SevenNet-l3i5 (machine-learned potential) run on Ag4Pd2GaAl in P-6m2, #187 finished: elastic constant C44 = 24.50 GPa, Poisson's ratio (Hill average) = 0.390, longitudinal speed of sound in a polycrystal = 3.980 km/s, transverse speed of sound in a polycrystal = 1.688 km/s, elastic Debye temperature = 218.2 K
SOGGA run on Ca3Zn5O8 in P3m1, #156 finished: volume = 13.7 Å³ per atom
r2SCAN-L run on Si5C3Ge2 in I-4m2, #119, biaxial ε_∥ = +1.6%, (001) plane finished: density of states within about 0.2 eV of the Fermi level = 0.114 states/eV per atom, mean in-plane stress, positive in tension = 3.254 GPa
TM run on CoNi7 in Fm-3m finished: net moment = 0.77 μB per atom
PET-MAD-S 1.6 (machine-learned potential) run on Sr2AgO2I in R-3m, #166 finished: elastic constant C44 = 15.41 GPa, Poisson's ratio (Hill average) = 0.324, longitudinal speed of sound in a polycrystal = 3.942 km/s, transverse speed of sound in a polycrystal = 2.010 km/s, elastic Debye temperature = 230.1 K
r²SCAN run on AuCoO2 in P6_3/mmc, #194 (remark: without LO-TO splitting) finished: top optical phonon = 674 cm⁻¹
r²SCAN run on Yb2AgPtSb2 in P-4m2, #115 finished: volume = 24.6 Å³ per atom
r²SCAN run on half-Heusler LiCdP in F-43m, #216 finished: energy of formation = -0.57 eV per atom
PET-OMat-S (machine-learned potential) run on TiRu2NiAl2 in Cmmm, #65 finished: shear modulus (Hill average) = 99.08 GPa, Young's modulus (Hill average) = 253.6 GPa, Poisson's ratio (Hill average) = 0.280, longitudinal speed of sound in a polycrystal = 6.588 km/s, transverse speed of sound in a polycrystal = 3.644 km/s, elastic Debye temperature = 508.2 K
HISS+SOC run on MgHgS2 in I-42d finished: computed smallest direct gap = 2.688 eV
MACE-MPA-0 (machine-learned potential) run on In3AlAs4 in Pmm2, #25 finished: lowest optical phonon at the zone centre (negative if imaginary) = 49.42 cm⁻¹
GGA-PBEsol run on MgSc3Cu2 in P4/mmm (remark: without LO-TO splitting) finished: top optical phonon = 251 cm⁻¹
PET-OMAD-S (machine-learned potential) run on CaZr2Pt2 in I4/mmm, #139 finished: volume = 22.6 Å³ per atom
GGA-PBEsol run on Sr2K2NiO2Se2 in I4/mmm, #139 finished: energy of formation = -1.39 eV per atom
HSE run on ZrNbVW in F-43m, #216, lattice fixed to that of TiNbVW finished: computed band gap = 0.00 eV
r²SCAN run on ZnY3N in Pmmm, #47 finished: energy of formation = -0.82 eV per atom